Relaxed structures from a DFT study of the aqueous half-reaction [Mn(NH3)5(H2O)]³⁺ + e⁻ ⇌ [Mn(NH3)5(H2O)]²⁺

They can include metastable forms and fragments. Learned potentials proposed many of the starting structures.

A dissolved species (17 H, 1 Mn, 5 N and 1 O atoms, charge +3, quintet), relaxed in B3LYP-D4 in a continuum of water:
24
pbc="F F F"
Mn -0.013 -0.04 0.011
N -0.792 1.301 1.341
H -0.074 1.929 1.718
H -1.227 0.824 2.14
H -1.511 1.898 0.917
N 0.779 -1.382 -1.312
H 0.61 -2.345 -1.003
H 0.374 -1.288 -2.25
H 1.794 -1.27 -1.417
N 1.679 -0.165 1.175
H 1.449 -0.141 2.175
H 2.204 -1.032 1.018
H 2.323 0.613 0.995
N 0.776 1.633 -1.263
H 0.476 1.545 -2.238
H 0.471 2.559 -0.95
H 1.8 1.656 -1.277
N -1.815 -0.123 -0.979
H -1.981 -1.051 -1.383
H -2.609 0.07 -0.358
H -1.864 0.555 -1.748
O -0.859 -1.809 1.195
H -1.699 -1.663 1.661
H -0.292 -2.276 1.829

A dissolved species (15 H, 1 Mn and 5 N atoms, charge +3, quintet), relaxed in B3LYP-D4 in a continuum of water:
21
pbc="F F F"
Mn 0.06 0.032 -0.125
N -0.935 -1.362 -1.185
H -0.729 -2.313 -0.855
H -1.952 -1.233 -1.117
H -0.689 -1.324 -2.182
N -1.058 1.52 -1.022
H -0.475 2.086 -1.651
H -1.451 2.161 -0.322
H -1.845 1.172 -1.579
N -0.883 -0.53 1.711
H -1.509 0.21 2.048
H -1.447 -1.383 1.638
H -0.194 -0.695 2.454
N 1.118 1.473 0.805
H 0.507 2.171 1.246
H 1.718 1.086 1.544
H 1.729 1.974 0.147
N 1.774 -1.097 -0.35
H 2.585 -0.736 0.165
H 1.628 -2.062 -0.03
H 2.048 -1.149 -1.339

A dissolved species (17 H, 1 Mn, 5 N and 1 O atoms, charge +3, quintet), relaxed in B3LYP-D4 in a continuum of water:
24
pbc="F F F"
Mn -0.018 0.024 0.015
N -1.292 -0.059 -1.58
H -2.036 0.642 -1.48
H -0.819 0.122 -2.472
H -1.745 -0.976 -1.668
N 1.14 1.42 -0.964
H 1.853 0.978 -1.555
H 0.578 2.024 -1.575
H 1.633 2.041 -0.314
N 1.135 -1.706 -0.834
H 2.102 -1.739 -0.499
H 1.184 -1.675 -1.857
H 0.713 -2.608 -0.592
N -1.323 -1.131 1.112
H -1.065 -2.124 1.082
H -2.289 -1.063 0.775
H -1.339 -0.856 2.1
N 1.241 0.082 1.621
H 1.247 -0.802 2.143
H 2.213 0.272 1.352
H 0.954 0.821 2.273
O -1.153 1.803 0.843
H -1.939 1.774 1.41
H -0.977 2.74 0.664

A dissolved species (17 H, 1 Mn, 5 N and 1 O atoms, charge +3, quintet), relaxed in B3LYP-D4 in a continuum of water:
24
pbc="F F F"
Mn -0.039 -0.01 -0.021
N 0.708 1.89 0.001
H 0.052 2.545 -0.44
H 1.6 1.967 -0.501
H 0.879 2.227 0.955
N -0.787 -1.908 -0.037
H -1.686 -1.937 -0.532
H -0.949 -2.274 0.908
H -0.16 -2.571 -0.506
N -1.133 0.372 1.681
H -0.721 -0.082 2.504
H -2.093 0.018 1.595
H -1.208 1.371 1.898
N 0.794 -0.351 -1.874
H 0.171 -0.903 -2.474
H 1.678 -0.867 -1.801
H 0.995 0.517 -2.383
N 1.782 -0.687 1.102
H 1.843 -0.257 2.029
H 1.81 -1.7 1.251
H 2.648 -0.443 0.612
O -1.892 0.706 -1.171
H -1.786 1.061 -2.069
H -2.506 1.317 -0.73

A dissolved species (15 H, 1 Mn and 5 N atoms, charge +3, quintet), relaxed in B3LYP-D4 in a continuum of water:
21
pbc="F F F"
Mn -0.066 -0.175 0.016
N 1.451 -0.684 1.254
H 2.367 -0.614 0.794
H 1.352 -1.652 1.586
H 1.489 -0.082 2.085
N 0.877 -1.232 -1.467
H 0.475 -1.091 -2.4
H 0.835 -2.241 -1.274
H 1.871 -0.982 -1.535
N 0.634 1.847 -0.234
H 0.794 2.309 0.668
H -0.025 2.436 -0.754
H 1.523 1.88 -0.744
N -1.314 -0.02 1.638
H -0.82 0.218 2.505
H -1.801 -0.91 1.805
H -2.037 0.697 1.505
N -1.674 0.046 -1.191
H -2.214 -0.827 -1.253
H -1.402 0.303 -2.147
H -2.315 0.775 -0.857

A dissolved species (17 H, 1 Mn, 5 N and 1 O atoms, charge +3, quintet), relaxed in B3LYP-D4 in a continuum of water:
24
pbc="F F F"
Mn 0.017 0.042 0.004
N 0.04 1.263 -1.634
H -0.905 1.509 -1.95
H 0.514 0.833 -2.436
H 0.53 2.139 -1.424
N -1.664 1.017 0.678
H -1.774 0.954 1.696
H -2.518 0.628 0.26
H -1.647 2.016 0.447
N 1.85 -0.698 -0.572
H 1.769 -1.325 -1.38
H 2.486 0.06 -0.842
H 2.324 -1.227 0.168
N -1.112 -1.533 -1.127
H -1.22 -1.315 -2.122
H -0.648 -2.445 -1.08
H -2.057 -1.672 -0.757
N -0.014 -1.169 1.651
H -0.97 -1.413 1.933
H 0.432 -0.709 2.453
H 0.481 -2.054 1.494
O 1.237 1.611 1.151
H 0.793 2.171 1.808
H 2.057 1.318 1.58

A dissolved species (17 H, 1 Mn, 5 N and 1 O atoms, charge +3, triplet), relaxed in B3LYP-D4 in a continuum of water:
24
pbc="F F F"
Mn -0.065 -0.037 0.005
N 1.184 -1.61 0.345
H 0.817 -2.466 -0.084
H 1.304 -1.816 1.341
H 2.126 -1.472 -0.037
N -0.334 0.243 2.005
H -1.131 -0.299 2.354
H -0.515 1.223 2.25
H 0.483 -0.04 2.555
N 1.474 1.274 0.059
H 1.745 1.618 -0.867
H 2.32 0.887 0.489
H 1.234 2.106 0.609
N 0.245 -0.341 -1.985
H 1.231 -0.513 -2.209
H -0.04 0.46 -2.558
H -0.28 -1.152 -2.33
N -1.383 1.475 -0.361
H -2.251 1.328 0.165
H -1.655 1.524 -1.348
H -1.039 2.407 -0.109
O -1.649 -1.273 0.01
H -1.634 -2.118 0.49
H -2.186 -1.408 -0.789

A dissolved species (17 H, 1 Mn, 5 N and 1 O atoms, charge +3, triplet), relaxed in B3LYP-D4 in a continuum of water:
24
pbc="F F F"
Mn 0.032 -0.021 -0.068
N -1.835 -0.541 -0.696
H -1.802 -1.158 -1.514
H -2.37 -1.038 0.025
H -2.404 0.27 -0.961
N -0.03 1.734 -1.098
H 0.125 2.557 -0.506
H 0.695 1.751 -1.823
H -0.922 1.889 -1.578
N 1.893 0.497 0.574
H 2.202 -0.056 1.38
H 2.592 0.361 -0.164
H 1.958 1.48 0.863
N 0.2 -1.793 0.933
H 0.094 -1.706 1.948
H 1.12 -2.216 0.77
H -0.488 -2.489 0.627
N -0.813 0.858 1.544
H -1.414 1.651 1.296
H -0.128 1.21 2.221
H -1.407 0.201 2.061
O 0.871 -0.862 -1.687
H 0.389 -0.931 -2.528
H 1.439 -1.648 -1.619

A dissolved species (17 H, 1 Mn, 5 N and 1 O atoms, charge +3, triplet), relaxed in B3LYP-D4 in a continuum of water:
24
pbc="F F F"
Mn -0.067 -0.027 0.027
N 1.724 0.744 -0.492
H 2.378 0.026 -0.824
H 1.657 1.445 -1.238
H 2.189 1.209 0.295
N -1.023 1.687 -0.544
H -1.835 1.877 0.055
H -0.43 2.522 -0.5
H -1.387 1.643 -1.502
N 0.825 -1.732 0.721
H 0.363 -2.07 1.573
H 0.778 -2.509 0.053
H 1.816 -1.615 0.957
N 0.095 0.761 1.895
H 0.194 1.781 1.892
H -0.746 0.545 2.441
H 0.894 0.392 2.421
N -0.211 -0.792 -1.846
H 0.509 -1.494 -2.05
H -0.131 -0.076 -2.576
H -1.119 -1.251 -1.975
O -1.852 -0.813 0.521
H -2.664 -0.477 0.104
H -1.957 -1.777 0.59

A dissolved species (17 H, 1 Mn, 5 N and 1 O atoms, charge +3, quintet), relaxed in B3LYP-D4 in a continuum of water:
24
pbc="F F F"
Mn -0.008 0.032 0.028
N -1.326 -0.005 -1.537
H -2.058 0.704 -1.414
H -0.872 0.18 -2.438
H -1.794 -0.914 -1.626
N 1.189 1.404 -0.93
H 2.112 1.012 -1.149
H 0.794 1.745 -1.813
H 1.345 2.228 -0.339
N 1.076 -1.71 -0.88
H 1.924 -1.966 -0.365
H 1.368 -1.52 -1.843
H 0.494 -2.552 -0.915
N -1.259 -1.148 1.153
H -0.836 -2.064 1.343
H -2.166 -1.325 0.707
H -1.458 -0.716 2.063
N 1.269 0.097 1.623
H 1.28 -0.781 2.154
H 2.238 0.285 1.344
H 0.99 0.842 2.272
O -1.093 1.862 0.883
H -1.897 1.729 1.412
H -1.31 2.581 0.268

A dissolved species (17 H, 1 Mn, 5 N and 1 O atoms, charge +3, quintet), relaxed in B3LYP-D4 in a continuum of water:
24
pbc="F F F"
Mn -0.031 0.029 0
N -1.289 -0.057 -1.606
H -2.031 0.647 -1.517
H -0.808 0.119 -2.495
H -1.745 -0.972 -1.696
N 1.121 1.411 -1.002
H 1.694 0.969 -1.729
H 0.537 2.114 -1.47
H 1.761 1.926 -0.388
N 1.165 -1.699 -0.785
H 2.174 -1.539 -0.706
H 0.98 -1.892 -1.774
H 0.97 -2.568 -0.28
N -1.369 -1.137 1.042
H -1.317 -2.119 0.748
H -2.335 -0.828 0.887
H -1.216 -1.12 2.056
N 1.199 0.112 1.631
H 1.21 -0.772 2.151
H 2.172 0.316 1.377
H 0.892 0.845 2.28
O -1.208 1.835 0.779
H -1.794 1.718 1.545
H -0.731 2.663 0.951

A dissolved species with 12 outer waters (41 H, 1 Mn, 5 N and 13 O atoms, charge +3, quintet), relaxed in B3LYP-D4 in a continuum of water:
60
pbc="F F F"
Mn -0.416 -0.099 0.868
N -1.878 0.073 -0.546
H -2.412 0.94 -0.438
H -1.447 0.083 -1.485
H -2.537 -0.718 -0.505
N 0.721 1.326 -0.079
H 1.471 0.896 -0.624
H 0.184 1.92 -0.725
H 1.152 1.947 0.617
N 0.345 -1.871 -0.32
H 0.875 -2.536 0.248
H 0.968 -1.561 -1.071
H -0.414 -2.397 -0.759
N -1.56 -1.374 1.992
H -0.966 -2.099 2.418
H -2.272 -1.845 1.416
H -2.046 -0.869 2.744
N 1.12 -0.303 2.195
H 1.023 -1.164 2.751
H 2.011 -0.377 1.679
H 1.188 0.494 2.835
O -1.273 1.71 1.984
H -1.94 1.461 2.668
H -1.707 2.341 1.351
O 0.635 -3.139 2.985
H 0.82 -3.565 3.835
H 1.427 -3.313 2.42
O -3.477 -2.385 -0.056
H -4.439 -2.399 0.069
H -3.281 -3.182 -0.572
O -0.939 -0.569 -5.583
H -0.331 -0.247 -6.268
H -0.954 -1.532 -5.705
O 3.403 -0.876 0.355
H 3.133 -0.73 -0.581
H 4.331 -0.603 0.404
O 2.85 -3.378 1.382
H 3.087 -2.514 0.965
H 2.868 -4.025 0.662
O -2.202 3.4 0.091
H -3.151 3.416 -0.105
H -1.761 3.193 -0.766
O 2.401 -0.402 -2.242
H 2.818 -1.008 -2.874
H 2.749 0.499 -2.469
O -2.953 0.635 3.845
H -3.908 0.778 3.747
H -2.763 0.846 4.773
O -0.289 0.245 -3.028
H -0.475 -0.067 -3.944
H 0.632 -0.026 -2.824
O -0.832 2.786 -2.242
H -0.627 1.913 -2.662
H -0.286 3.441 -2.7
O 1.158 2.915 2.578
H 0.222 2.624 2.51
H 1.117 3.868 2.743
O 3.195 2.17 -2.683
H 2.674 2.582 -3.39
H 2.958 2.67 -1.886

A dissolved species with 12 outer waters (41 H, 1 Mn, 5 N and 13 O atoms, charge +3, triplet), relaxed in B3LYP-D4 in a continuum of water:
60
pbc="F F F"
Mn 0.477 0.539 -0.613
N 0.683 2.573 -0.518
H 1.631 2.863 -0.266
H 0.059 2.976 0.196
H 0.457 3.025 -1.41
N -1.54 0.725 -0.451
H -1.832 1.659 -0.152
H -1.994 0.537 -1.348
H -1.921 0.056 0.235
N 0.209 -1.482 -0.74
H -0.414 -1.85 -0.018
H -0.182 -1.764 -1.646
H 1.102 -1.975 -0.632
N 2.489 0.33 -0.74
H 2.817 0.57 -1.679
H 2.966 0.945 -0.067
H 2.788 -0.636 -0.54
N 0.654 0.437 1.402
H -0.088 0.954 1.881
H 1.54 0.868 1.695
H 0.627 -0.517 1.784
O 0.364 0.647 -2.608
H -0.162 -0.076 -3.049
H 0.06 1.513 -2.983
O -3.651 -0.943 -2.662
H -3.76 -1.107 -1.712
H -3.955 -0.03 -2.79
O 3.175 2.061 1.626
H 3.9 1.939 2.256
H 2.617 2.786 2.003
O -0.608 -4.767 -0.983
H -1.47 -4.389 -0.747
H -0.356 -4.3 -1.796
O -2.253 -1.142 1.739
H -1.464 -1.652 2.053
H -3.024 -1.698 1.927
O -1.074 3.464 1.705
H -1.689 4.211 1.754
H -1.526 2.709 2.158
O -2.227 1.331 2.946
H -2.257 0.425 2.55
H -1.935 1.201 3.86
O 3.065 -2.548 -0.106
H 3.536 -3.007 -0.818
H 2.5 -3.239 0.314
O 1.489 4.012 2.57
H 1.491 4.104 3.534
H 0.55 3.819 2.329
O -1.078 -1.4 -3.484
H -1.079 -1.675 -4.413
H -2.024 -1.239 -3.242
O -0.361 3.116 -3.383
H 0.061 3.469 -4.182
H -1.312 3.259 -3.517
O 1.205 -4.253 1.004
H 0.557 -4.48 0.291
H 1.449 -5.093 1.421
O 0.084 -2.289 2.542
H 0.478 -3.048 2.044
H 0.155 -2.522 3.479
